gaseous SiH3(iBu), name: isobutylsilane
functional: binary-encounter-Bethe (BEB) theory on G0W0 levels//ωB97X-D3(BJ)
remark: this method missed its lab check
σ_max (total electron-impact ionization): 16.3 Å²

gaseous InH2(OH2), name: aquadihydridoindium
functional: binary-encounter-Bethe (BEB) theory on Hartree-Fock orbitals with an ωB97M-V threshold
remark: this method missed its lab check
σ_max (total electron-impact ionization): 7.64 Å²

gaseous GeF2Br2, name: dibromodifluorogermane
functional: binary-encounter-Bethe (BEB) theory on G0W0 levels//ωB97X-D3(BJ)
remark: this method missed its lab check
σ_max (total electron-impact ionization): 12.3 Å²

gaseous SbPhCl2, name: dichloro(phenyl)antimony
functional: binary-encounter-Bethe (BEB) theory on G0W0 levels//ωB97X-D3(BJ)
remark: this method missed its lab check
σ_max (total electron-impact ionization): 25.2 Å²

gaseous Co(PF3)3, name: tris(trifluorophosphine)cobalt
functional: binary-encounter-Bethe (BEB) theory on G0W0 levels//ωB97X-D3(BJ)
remark: not checked against measurements
σ_max (total electron-impact ionization): 21.9 Å²
electron energy at the ionization cross section maximum: 112 eV

gaseous SeH(OEt), name: ethoxohydridoselenium
functional: binary-encounter-Bethe (BEB) theory on Hartree-Fock orbitals with an ωB97M-V threshold
remark: this method missed its lab check
σ_max (total electron-impact ionization): 11.0 Å²

gaseous MoBr2, name: molybdenum dibromide
functional: binary-encounter-Bethe (BEB) theory on G0W0 levels//ωB97X-D3(BJ)
remark: not checked against measurements
σ_max (total electron-impact ionization): 14.6 Å²
electron energy at the ionization cross section maximum: 61 eV

gaseous ZrH2F2, name: difluorodihydridozirconium
functional: binary-encounter-Bethe (BEB) theory on G0W0 levels//ωB97X-D3(BJ)
remark: not checked against measurements
σ_max (total electron-impact ionization): 7.44 Å²
electron energy at the ionization cross section maximum: 89 eV